First-principles data

formula; space group; system; method; remark; result
a-Ga-Zn-O (cation ratio Ga:Zn = 2:1); -; "Ga atom (with a share of the trapped electrons; neighbours O at 1.84, 1.93 and 1.99 Å; nearest metal Ga at 2.61 Å; 1.45 Å from the defect) at an O vacancy (charge 0; the missing O was bonded to 3 Ga; nearest metals Ga at 1.4 Å, Ga at 1.6 Å, Ga at 2.3 Å, Ga at 3.4 Å and Zn at 3.4 Å)"; LAK ΔSCF on r2SCAN geometries; "not checked against measurements; a learned potential made the glass"; core-electron binding energy shift ΔCEBE of Ga 2p from the Ga mean in the defect-free film -0.32 eV
fragmentation Ta(NH3)I4(a) → TaI4(a) + NH3(a) on (10-11)-oriented ε-TaN with nitrogen termination; -; -; rev-vdW-DF2; this method puts whole depositions too far uphill; ΔE of reaction with adsorbates at infinite separation -0.55 eV
H3O⁺-assisted hydrolytic Si–C bond rupture in aqueous medium (Si(CH2SiH3)F2-CH2SiH3 cluster for SiC or SiCO); -; explicit solvation by 3 extra waters, 1 molar etchant, direct channel, not via an adduct; ωB97M-V/C-PCM//B3LYP-D4; "this method missed its lab check; probably too high, as the hydronium must stay beside the bond"; "ΔG of the reactant complex vs. separated reactants (25 °C) 43.6 kJ/mol; G(TS1) − G(separated reactants) for H transfer at 25 °C 189.1 kJ/mol; Gibbs free energy of the intermediate (bond intact) relative to the separated reactants at 25 °C 184.4 kJ/mol; Gibbs energy of the second transition state relative to the separated reactants (Si-O forms, Si-C breaks and H transfer, 25 °C) 190.8 kJ/mol; ΔG(separated reactants → product complex) at 25 °C -26.5 kJ/mol"
elemental silicon-I; -; titanium interstitial (Ti_i), charge +2, spin 1, about C3v symmetry, nucleus: Ti with 10 Si at 2.48 to 2.81 Å, part of the defect and with the most spin; r2SCAN on HSE06 geometries; "not checked against measurements; rough, as it's sensitive to the k-mesh"; nuclear quadrupole coupling constant CQ of ⁴⁷Ti 9.57 MHz
gas-phase reaction HfCpCl3 + cyclo[CH2SiH2CH2SiH2] → Hf(CH2SiH2CH2SiH2Cl)CpCl2; -; "second reactant: a molecular model of a carbosilane ring of two Si; surface modeled: a low-k organosilicate"; PBE0-D3(BJ)//ωB97X-D3(BJ); not checked against measurements; reaction enthalpy ΔHr (298 K) -10.2 kJ/mol
clean (0001) surface of ruthenium; -; "reaction [C6H17N2Si]* + HfCl4 → Cl* + [C6H17N2Si]HfCl3* at a full inhibitor layer of bis(dimethylamino)dimethylsilane (bound by SiMe2(NMe2)2 → SiC6H17N2* + ½ H2; 1.9 per nm²), 1.57 nm² of surface per supercell"; r2SCAN+rVV10; not checked against measurements; ΔE_rxn (separated reactants → adsorbed products) -0.72 eV
gas-phase ion-pair formation e⁻ + Pt(acac)2 → Pt(acac)⁺ + acac⁻ + e⁻; -; acac: acetylacetonato; B2GP-PLYP-D3(BJ)//ωB97X-D3(BJ); not checked against measurements; minimum energy thermochemically required for the reaction at 0 K 9.21 eV
indium gallium zinc oxide (InGaZnO4); P2/m; complex formed by aluminum incorporated on the gallium sublattice and a missing gallium atom (AlGa–VGa), Ga and Zn ordered in rows, charge -2, spin 1/2, about Cs symmetry, nucleus: Al with 5 O at 1.81 to 1.91 Å, part of the defect, 1.83 Å from the atom with the most spin; PBEsol on HSE06 geometries; the isotropic part lacks core polarization; "isotropic ²⁷Al HFCC -23.0 MHz; ²⁷Al anisotropic hyperfine constant b (A∥ = a + 2b) 0.47 MHz"
W2 cluster on Rh(111); -; most stable configuration found, no reaction with the surface; r2SCAN+rVV10; "this method missed its lab check; the slab's magnetism may be an artefact"; "Eb = [n E_adatom/slab − E_cluster/slab − (n − 1) E_slab]/n -0.09 eV; energy to remove one atom from the cluster as an isolated adatom -0.19 eV; formation energy per atom relative to the bulk metal 2.08 eV; per-atom atomization energy of the supported cluster, to free atoms and the bare surface 6.28 eV"
Si-terminated bare CoSi2(111) surface (outermost trilayer Si-Co-Si); -; "C atom (bonded to 2 H, C and Al; one of 2 alike) of intact adsorbed AlEt3, at a coverage of 0.91/nm²"; r2SCAN ΔSCF on r2SCAN+rVV10 geometries; "not checked against measurements; at best metastable, as a reacted form is lower"; "core-level C 1s binding-energy shift (relative to C bonded to 2 H, C and Al in gaseous AlEt3, after adding the adsorbate-free surface's work function) -1.29 eV; initial-state part of the C 1s shift (relative to C bonded to 2 H, C and Al in gaseous AlEt3, after adding the adsorbate-free surface's work function) 0.79 eV; final-state (screening) part of the C 1s shift (relative to C bonded to 2 H, C and Al in gaseous AlEt3, after adding the adsorbate-free surface's work function) -2.08 eV"
amorphous HfO2 with an initial OH coverage of 6.7 nm⁻², after substitution of 0.8 OH/nm² by Br; -; reaction OH(surface) + 1/2 Br2(g) → Br(surface) + 1/2 O2(g) + 1/2 H2(g), periodic surface cell, 1.20 nm² in area; HSE06//r2SCAN+rVV10; "not checked against measurements; one patch of a glass that a learned potential made"; mean reaction energy between zero coverage and this coverage 1.31 eV
amorphous TiO2 surface bearing 4.1 OH groups per nm²; -; reaction O-H* + Mo(NtBu)2(NMe2)2 → O-Mo(NtBu)(NHtBu)(NMe2)2* (Mo(NtBu)2(NMe2)2 = bis(tert-butylimido)bis(dimethylamido)molybdenum), 1.46 nm² of surface per supercell; r2SCAN+rVV10; "this method missed its lab check on barriers; one patch of a glass that a learned potential made"; "ETS − EIS, with the adsorbed state as initial state (IS) 0.31 eV; apparent activation energy relative to the separated reactants -1.56 eV"